Calculated properties

Ga<sub>4</sub>Pt (P4/mmm) / r²SCAN / average volume per atom: 19.0 Å³/atom
Al<sub>8</sub>Cr<sub>4</sub>Er (I4/mmm) / r²SCAN / ρ: 4.69 g/cm³ / energy relative to the most stable decomposition products: 0 meV per atom / density of states at the Fermi energy: 0.29 per eV per atom
Eu2O2S (P-3m1), face: (0 0 1) / r²SCAN, with faces that a learned potential relaxed and DFT didn't / E<sub>f</sub> (5 nm NP, from slabs relaxed by MLIP, not DFT): -2.708 eV atom⁻¹
solid solution of 20 mol% GaSb in GaAs, Be-doped at a level of 10^18.16 cm⁻³, after growth at 400 °C with anion share 0.55 / HSE (33% exact exchange) defect energies in mass action (remark: an upper limit) / log10 of the compensating charge density in cm⁻³: 12
HoNi4P2 (P4_2/mnm) / r²SCAN / ΔH<sub>f</sub>: -0.88 eV atom⁻¹
MgF2 (P-31m) / r²SCAN / calculated band gap: 8.09 eV; vs experiment: MgF2 (P42/mnm): band gap = 12.0 eV
NiO/MgO/Au(100) under 2% compressive strain / VASP (PBE+U) / work function W: 4.36 eV / E<sub>ord</sub>: 51.7 meV / interfacial separation energy: 0.324 J/m2
NaAs2F7 (C2) / GW (G0W0 from r²SCAN) / calculated band gap: 8.76 eV
NV⁻ in 3C-SiC (cap: Ge, back: C) at strain ε = (−2, 0, 0)% / VASP (PBE) / D<sub>ZFS</sub>: 2203 MHz / ZFS parameter E: 445 MHz / isotropic ¹³C HFCC at C1: 47.8 MHz / anisotropic HFCC b of ¹³C at C1: 28.6 MHz
In<sub>2</sub>LiPt (Fm-3m) / r²SCAN / average volume per atom: 17.5 Å³/atom
AlInS<sub>3</sub> (Cmc2<sub>1</sub>) / HSE / calculated direct band gap: 3.11 eV
Th2H(NH2)N2 (Cm) / r²SCAN+rVV10 / net magnetization: 0.00 μB per atom
ordered K<sub>0.8</sub>Li<sub>1.2</sub>O (I4/mmm) / r²SCAN / ρ: 2.56 g/cm³ / energy relative to the most stable decomposition products: 31 meV per atom / cohesion energy: 3.43 eV atom⁻¹
ordered Ba<sub>0.75</sub>Sr<sub>0.25</sub>Al<sub>2</sub> (P4/mmm) / r²SCAN / ΔH<sub>f</sub>: -0.25 eV atom⁻¹
La3SnN (Pm-3m) / r²SCAN+rVV10 / average volume per atom: 26.4 Å³/atom
Cs<sub>2</sub>CuHS<sub>2</sub> (P2<sub>1</sub>/m) / HSE / calculated direct band gap: 2.53 eV